DFT results

Compound  Space group  System  Theory  Remark  Result
ordered La2Ru2Al0.5Ga0.5  C2  +2.4% isotropic strain within the (100) plane  r²SCAN  -  longest distance from Ru to its first shell of neighbours 3.304 Å; strain normal to the (100) plane -2.420 %
Ru2GeSi  P21  +2.4% biaxial strain in the (010) plane  r²SCAN  -  longest distance from Ru to its first shell of neighbours 2.996 Å; strain normal to the (010) plane -2.338 %
W4Ru2CoCu  Amm2  uniaxial [001] strain of +2%  r²SCAN  -  longest distance from Ru to its first shell of neighbours 2.765 Å; mean transverse strain -0.613 %
IrRu5  Cmmm  -  r²SCAN  -  longest distance from Ru to its first shell of neighbours 2.694 Å
TaNb2Ru8Co  Cm  -0.5% isotropic strain within the (001) plane  r²SCAN  -  longest distance from Ru to its first shell of neighbours 2.781 Å; strain normal to the (001) plane 0.336 %
HfRuGe  Pnma  +1% isotropic strain within the (100) plane  r²SCAN  -  longest distance from Ru to its first shell of neighbours 2.549 Å; strain normal to the (100) plane -0.843 %
Mn2Ru5RhGa4  Cm  +2% isotropic strain within the (010) plane  GGA-PBEsol  not the ground state  longest distance from Ru to its first shell of neighbours 3.065 Å; strain normal to the (010) plane -1.805 %
WMoRu5Ag  Amm2  +1.6% biaxial strain in the (001) plane  r²SCAN  -  longest distance from Ru to its first shell of neighbours 2.844 Å; strain normal to the (001) plane -1.270 %
LaRuC2  Cmcm  -  r²SCAN  -  longest distance from Ru to its first shell of neighbours 2.152 Å
Sb2RuFeO6  Cm  uniaxial [100] strain of -3%  r²SCAN  -  longest distance from Ru to its first shell of neighbours 2.103 Å; mean transverse strain 0.890 %
MoRu3  Pmm2  uniaxial [010] strain of -1%  r²SCAN  -  longest distance from Ru to its first shell of neighbours 2.776 Å; mean transverse strain 0.260 %
YRuIr  Imma  -1.2% isotropic strain within the (001) plane  r²SCAN  -  longest distance from Ru to its first shell of neighbours 2.680 Å; strain normal to the (001) plane 1.627 %
RuAl2  Fddd  -1% biaxial strain in the (001) plane  r²SCAN  -  longest distance from Ru to its first shell of neighbours 2.691 Å; strain normal to the (001) plane 0.487 %
Ti6Nb3FeRu2  Cmmm  -  r²SCAN  -  longest distance from Ru to its first shell of neighbours 2.659 Å
WRu3  Imm2  -  r²SCAN  -  longest distance from Ru to its first shell of neighbours 2.762 Å
RuPt2NiAl4  Cmmm  -1% isotropic strain within the (010) plane  r²SCAN  -  longest distance from Ru to its first shell of neighbours 3.044 Å; strain normal to the (010) plane 1.340 %
Ag3CuRu2  Amm2  -1.5% isotropic strain within the (001) plane  r²SCAN  -  longest distance from Ru to its first shell of neighbours 2.983 Å; strain normal to the (001) plane 1.515 %
SrRuO3  Imma  -  r²SCAN  -  longest distance from Ru to its first shell of neighbours 1.992 Å
CrRu2Ir6  C2/m  +1.6% biaxial strain in the (001) plane  r²SCAN  -  longest distance from Ru to its first shell of neighbours 2.750 Å; strain normal to the (001) plane -0.934 %
MoRu5  Cmmm  -2% isotropic strain within the (001) plane  r²SCAN  -  longest distance from Ru to its first shell of neighbours 2.723 Å; strain normal to the (001) plane 2.255 %
V6CrRu  Cmmm  at 10 GPa  r²SCAN  -  longest distance from Ru to its first shell of neighbours 2.542 Å; change in volume -3.973 %
TaMoRu2Ni2Si6  Cm  uniaxial [001] strain of +3%  r²SCAN  -  longest distance from Ru to its first shell of neighbours 2.529 Å; mean transverse strain -1.198 %
Ru4CoNi3  Imm2  under 20 GPa pressure  GGA-PBEsol  -  longest distance from Ru to its first shell of neighbours 2.563 Å; change in volume -5.883 %
CrRu2  C2/m  -1.2% biaxial strain in the (001) plane  r²SCAN  -  longest distance from Ru to its first shell of neighbours 2.710 Å; strain normal to the (001) plane 0.974 %